compound	system	method	remark	⁶⁷Zn quadrupolar coupling constant C_Q [MHz]
a-In–Ga–Zn–O with cation ratio In:Ga:Zn = 3:1:1	Zn atom (bonded to 4 O at 1.99 to 2.08 Å), undefected host, quenched structure no. 4	r²SCAN with semicore states	such values missed their lab check; a learned potential made the glass	11.5